Calculated properties

compound & symmetry & case & theory & remark & result \\
\hline
clean 2×1-reconstructed Si(001) surface & - & band of the rock of SiH3 bonded to Si (mixed with the antisymmetric Si-C stretch of C bonded to four Si; rock of SiH2 bonded to C and Si; the higher in wavenumber of 2 such; one mode per cell) at the reacting site after the step Si2H6(g) → Si2H5* + H* (at the two atoms of one dimer (bare Si and bare C)), cell area 2.4 nm² & DFT (PBEsol) & not checked against measurements; the product may have lower forms; less sure, as it couples to atoms that were held & infrared intensity (per cell, field normal to the surface) 0.2 km/mol \\
amorphous InGaZnO4 (cooled at 270 K/ps) & - & O atom (bonded to 1 Ga and 2 Zn; 3.54 Å from the defect) at an O vacancy (charge 0; the missing O was bonded to 2 In and 1 Ga; nearest metals In at 1.7 Å, In at 1.8 Å, Ga at 2.4 Å, Ga at 3.5 Å and In at 3.7 Å) & DFT (r2SCAN) & such values missed their lab check; a learned potential made the glass; includes a lasting rearrangement of the glass & quadrupole coupling C_Q of ¹⁷O 5.50 MHz; field-gradient asymmetry η 0.71 \\
α-quartz SiO2 & P3221 & N on O's site next to interstitial Cu, in its lowest form at each charge & hybrid DFT (HSE06) & energies and stresses disagree on it; not checked against measurements & pressure coefficient of the transition level's height above the valence band (+2/+1) 47 meV/GPa; pressure coefficient of the transition level's depth below the conduction band (+2/+1) 58 meV/GPa \\
(110)-oriented RhAl with Al(N(CH$_{3}$)$_{2}$)2F adsorbed on its Al/Rh-terminated surface & - & - & RPBE//rev-vdW-DF2 & the same calculation in rev-vdW-DF2 missed its lab check on binding energies & harmonic free energy of adsorption at 10 Pa (200 °C) 0.36 eV; harmonic free energy of adsorption at 10 Pa (300 °C) 0.68 eV; harmonic free energy of adsorption at 10 Pa (400 °C) 0.99 eV \\
O vacancy near the interface, SiO$_{2}$ on Si$_{3}$N$_{4}$ & - & 1.5 Å from interface 1 in a-SiO$_{2}$, coordinated by 2 Si & hybrid DFT (HSE06) & one site in one model; includes a wider rearrangement of the stack; not converged with the cell's size; this method missed its lab check & transition level above valence band of amorphous Si3N4 (+2/0) 0.03 eV; transition level below conduction band of amorphous Si3N4 (+2/0) 4.41 eV; transition level above valence band of amorphous SiO2 (+2/0) 2.44 eV; transition level below conduction band of amorphous SiO2 (+2/0) 5.03 eV \\
gas-phase electron-impact dissociative ionization FeCl(CO)$_{2}$ + e⁻ → Cl⁺ + Fe(CO)$_{2}$ + 2e⁻ & - & - & r2SCAN-D4//ωB97X-D3(BJ) & not checked against measurements; the double hybrid and the other functionals disagree; a ground state's spin is unsure & thermochemical threshold energy at 0 K 17.40 eV \\
CH$_{3}$CHCHCH$_{2}$ on Ru(10$\bar{1}$1) & - & - & rev-vdW-DF2 & - & net Bader charge on the adsorbate -0.42 e; work function change on adsorption (one adsorbate per 0.93 nm²) -0.87 eV; highest harmonic wavenumber of the adsorbate 3041 cm-1 \\
In-Ga-Zn oxide (amorphous, 3:2:1 metal atomic ratio) & - & O atom (bonded to 2 In and 2 Ga; 3.33 Å from the defect) at an O vacancy (charge 0; the missing O was bonded to 2 In and 1 Zn; nearest metals In at 1.6 Å, In at 2.3 Å, Ga at 2.8 Å, Zn at 2.9 Å and Ga at 3.4 Å) & LAK on r2SCAN geometries & such values missed their lab check; a learned potential made the glass & quadrupole coupling C_Q of ¹⁷O -2.82 MHz \\
a free-standing (011) film of 8 cation layers cut from polar orthorhombic (Pca21) HfO2 & - & polar axis c, with 1 × (O replaced by 2 F) on each face per 37 Å² cell & r2SCAN+rVV10 & not checked against measurements; it may have no barrier to the lower form; only metastable & mean cation Bader charge in cation layer 1 (counted from the polarization's positive face) 2.63 e; mean cation Bader charge in cation layer 2 (counted from the polarization's positive face) 2.67 e; mean cation Bader charge in cation layer 3 (counted from the polarization's positive face) 2.65 e; mean cation Bader charge in cation layer 4 (counted from the polarization's positive face) 2.66 e; mean cation Bader charge in cation layer 5 (counted from the polarization's positive face) 2.67 e; mean cation Bader charge in cation layer 6 (counted from the polarization's positive face) 2.66 e \\
Li2Tl & Cmcm & r2SCAN structure, axes a < c < b & hybrid DFT (HSE06) & - & ballistic conductance per area (across the (001) plane) 0.606 ×10¹⁵ S/m²; ballistic conductance per area (across the (100) plane) 0.487 ×10¹⁵ S/m²; ballistic conductance per area (across the (010) plane) 0.396 ×10¹⁵ S/m²; ballistic conductance per area (across the (110) plane) 0.488 ×10¹⁵ S/m²; ballistic conductance per area (across the (101) plane) 0.547 ×10¹⁵ S/m²; ballistic conductance per area (across the (011) plane) 0.583 ×10¹⁵ S/m² \\
amorphous TiO$_{2}$ surface with an OH density of 4.1 nm⁻² & - & reaction [C2H5O]* + MoO2Cl2 → Cl* + [C2H5O]MoO2Cl at a full inhibitor layer of ethanol (bound by EtOH + OH* → C2H5O* + H2O; 4.1 per nm²), 1.46 nm² slab cell, gas phase at 10 Pa & transition-state theory on HSE06-D3(BJ)//r2SCAN+rVV10 & not checked against measurements; no saddle was found; one patch of a glass that a learned potential made; the products lie above the transition state; with estimated vibrations & log10 of the reaction probability per collision (400 °C) 0.0 \\
yttrium-doped wurtzite Al$_{0.75}$Sc$_{0.25}$N (16.7% of cation sites) & - & (0001)-oriented film at +3% epitaxial strain, biaxial, one Al$_{28}$Sc$_{12}$Y$_{8}$N$_{48}$ special quasirandom structure, uniform switching through the hexagonal layered (h-BN-type) phase & DFT (LDA) & not checked against measurements & switching barrier 60.1 meV per formula unit; energy of the reversed state relative to the start, with the dopants left in place 4.1 meV per formula unit \\
CHNH$_{2}$(ads) → CHNH(ads) + H(ads) on Ni-terminated δ-Ni$_{2}$Si(100) (axes b < a < c) & - & - & harmonic transition-state theory on rev-vdW-DF2 & this method missed its lab check on barriers & log10 of the forward rate constant in s⁻¹ (200 °C) 6.0; log10 of the forward rate constant in s⁻¹ (300 °C) 7.3; log10 of the forward rate constant in s⁻¹ (400 °C) 8.2; log10 of the backward rate constant in s⁻¹ (300 °C, per site at unit coverages) 4.4 \\
freestanding ZrO$_{2}$ membrane with (001) faces and 6 cation layers, derived from the polar oIII polymorph (Pca2_1) & - & spontaneous polarization along c, positive termination takes up 1 OH⁻ and negative termination 1 H⁺, both per 27 Å² & HSE06 on r2SCAN+rVV10 geometries & not checked against measurements; sensitive to the arrangement of H; the k-mesh can miss a band edge & electron affinity (from the bulk band edge, polarization's positive face) 2.01 eV; electron affinity (from the bulk band edge, polarization's negative face) 1.99 eV \\
an As dangling bond (backed by one As, one Ga and one In) with added F near the interface of Al2O3 on As-terminated In0.5Ga0.5As(001) & - & 0.9 Å into the In0.5Ga0.5As from interface 1, the upper As-terminated (001) face of In0.5Ga0.5As against Al2O3 & hybrid DFT (HSE06) & one site in one model; the passivant doesn't stay bonded at the defect; the defect moves or rebonds away from this site; this method missed its lab check & isotropic As-75 hyperfine coupling of the atom with the most spin (charge state -1) 213.3 MHz \\
MoSi$_{2}$ (molybdenum silicide) & No. 139 & (100) facet, C11b phase, slab thickness 16.0 Å, cut with a stepped surface, lateral cell dimensions 3.20 × 15.63 Å, for Si lying 0.03 Å beneath the highest surface atom & DFT (r2SCAN) & - & Bader charge -0.14 e; shortest Si-Si distance 2.496 Å \\
NaCu$_{4}$Sb$_{2}$ (sodium copper antimonide) & No. 166 & structure optimized with r2SCAN & r2SCAN with spin–orbit coupling + Boltzmann transport with a constant mean free path & not checked against measurements & transverse orbital magnetoresistance Δρ/ρ (averaged over three axes, with field times mean free path at 100 T nm) 1.6 %; transverse orbital magnetoresistance Δρ/ρ (averaged over three axes, with field times mean free path at 1000 T nm) 50 %; longitudinal orbital magnetoresistance Δρ/ρ (averaged over three axes, with field times mean free path at 100 T nm) 1.2 %; longitudinal orbital magnetoresistance Δρ/ρ (averaged over three axes, with field times mean free path at 1000 T nm) 21 % \\
Be atom inserted into amorphous WN & - & relaxation started from the biggest holes in the network, averaged over sites & DFT (r2SCAN) & a learned potential made the glass & magnetic moment of Be (at rest) 0.0 μB; distance from Be to its nearest atom (at rest) 1.66 Å \\
(0001)-oriented wurtzite-type Al$_{0.67}$Sc$_{0.33}$N between B-terminated ZrB$_{2}$(0001) electrodes at zero bias & - & 8-cation-layer monodomain film, minority cations ordered in zigzag chains, sharp interfaces, AlB$_{2}$-structure ZrB$_{2}$ electrodes strained to the film lattice & r2SCAN+rVV10 & not checked against measurements & lower principal strain of the electrode to fit the film (positive if tensile) 2.8 %; higher principal strain of the electrode to fit the film (positive if tensile) 3.3 % \\
amorphous In-Zn oxide (In:Zn = 1:1) & - & O atom (bonded to 4 Zn; 3.46 Å from the defect) at an O vacancy (charge 0; the missing O was bonded to 3 In and 1 Zn; nearest metals Zn at 1.8 Å, In at 2.0 Å, In at 2.5 Å, In at 2.7 Å and Zn at 2.8 Å) & DFT (r2SCAN) & such values missed their lab check; a learned potential made the glass & quadrupole coupling C_Q of ¹⁷O 2.66 MHz; field-gradient asymmetry η 0.85 \\
gaseous P4 & - & name: tetraphosphorus & B2GP-PLYP-D3(BJ)//ωB97X-D3(BJ) & not checked against measurements & adiabatic ionization energy 9.02 eV; adiabatic electron affinity 0.17 eV; anion vertical detachment energy 1.24 eV \\
[SiO(C$_{2}$H$_{5}$O$_{2}$)(OH)$_{2}$]- (solvent: water) & - & tetrahedral, singlet, ligand bound by 1 alcohol O, protonated at alcohol O; ligand, in any protonation state: ethylene glycol & ωB97M-V/SMD//B3LYP-D4 with 12 explicit outer waters & - & total intrinsic atomic orbital charge on the outer waters -0.34 e \\
HfCl$_{4}$ on Ge(100)(2×1) with a single OH and a single H on each dimer, the OH groups aligned on one side of the row & - & undissociated, 0.78 molecules/nm² & r2SCAN+rVV10 & at best metastable, as a reacted form is lower in r2SCAN+rVV10 & net Bader charge on the adsorbate -0.10 e; vacuum level shift on adsorption 1.19 eV \\
polar orthorhombic ZrO$_{2}$ (space group Pca2_1) with 3.12% of the cations replaced by Ga and 3.12% by Ta & - & zero stress, one Zr$_{30}$GaTaO$_{64}$ special quasirandom structure (SQS) & r2SCAN+rVV10 & not checked against measurements & lattice constant a 5.270 Å; lattice constant b 5.048 Å; lattice constant c 5.073 Å \\
(110) facet of CoSi$_{2}$, Co/Si-terminated, with adsorbed NO & - & surface cell area 1.21 nm² & r2SCAN+rVV10//rev-vdW-DF2 & not checked against measurements; the surface itself rearranges; at best metastable in rev-vdW-DF2; a forced packing, past saturation & mean adsorption energy per adsorbate (negative if bound) (13.2 per nm²) -1.39 eV \\
gaseous SnH(NH2) & - & name: amidohydridotin & B2GP-PLYP-D3(BJ)//ωB97X-D3(BJ) & not checked against measurements & vertical ionization energy 8.76 eV; adiabatic ionization energy 8.49 eV; vertical electron affinity 0.23 eV; adiabatic electron affinity 0.45 eV; anion vertical detachment energy 0.63 eV \\
H$_{2}$ dissociation (H$_{2}$* → 2 H*) on Ir(111) with 7.8 preadsorbed CH per nm² & - & surface cell area 1.03 nm² & harmonic transition-state theory on rev-vdW-DF2 & this method missed its lab check on clean surfaces' barriers; a stray imaginary mode, so a lower structure may lie near; the saddle is mainly another motion than the bond's breaking & log10 of the forward rate constant in s⁻¹ (200 °C) 8.8; log10 of the forward rate constant in s⁻¹ (300 °C) 9.3; log10 of the forward rate constant in s⁻¹ (400 °C) 9.7; log10 of the backward rate constant in s⁻¹ (300 °C, per site at unit coverages) 7.2; log10 of the reaction probability per collision from the gas (300 °C, if the layer doesn't block it) -2.2 \\
pristine W(110) & - & ordered monolayer of the phosphonic acid C12H11O3P (R-PO(OH)2 → RPO3H* + ½ H2, R = biphenyl-4-yl), surface density 3.54 molecules per nm², 1 in each cell & optB88-vdW on rev-vdW-DF2 geometries & not checked against measurements & reaction energy per molecule (from the uncoated surface and the gas, negative if favourable) -3.70 eV \\
clean TiN(100) surface & - & reaction [C5H7O2]* + Ru(chd)(CO)3 → [C5H7O2]Ru(chd)(CO)2* + CO (Ru(chd)(CO)3 = tricarbonyl(1,3-cyclohexadiene)ruthenium) at a full inhibitor layer of acetylacetone (enol) (bound by Hacac → C5H7O2* + ½ H2; 3.4 per nm²), 1.78 nm² supercell & optB88-vdW//r2SCAN+rVV10 & not checked against measurements; a structure isn't fully relaxed; from a constrained structure, not a true saddle & transition-state energy (relative to the separated reactants) 5.00 eV \\
α-Al2O3 & R-3c & C on Al's site next to C on Al's site, charge +2, atom: C with 3 O at 1.27 to 1.32 Å, part of the defect & DFT (r2SCAN) & - & Bader charge of C (ground state) 2.30 e \\
Hf(NH$_{3}$)(a) → Hf(NH$_{2}$)(a) + H(a) on HfN(100)-Hf/N & - & - & RPBE//rev-vdW-DF2 & this method puts whole depositions too far uphill; the program warned about an electronic state & reaction energy (each species adsorbed separately) -1.24 eV \\
an isolated pair of neutral Mg and Hg atoms & - & lowest electronic state found, relative to the separate atoms & scalar-relativistic CCSD(T) & not checked against measurements & interaction energy (2 Å apart) 3.206 eV; interaction energy (2.2 Å apart) 1.637 eV; interaction energy (2.4 Å apart) 0.828 eV; interaction energy (2.6 Å apart) 0.410 eV; interaction energy (2.8 Å apart) 0.195 eV; interaction energy (3 Å apart) 0.083 eV \\